Simulation summary

hydrogen interstitial defect in a-In-Si-O, In/Si = 5/1 | HISS (remark: a learned potential made the glass; leaves out levels buried in the valence band) | standard deviation over sites of the occupied Kohn-Sham level of H, charge -1 0.26 eV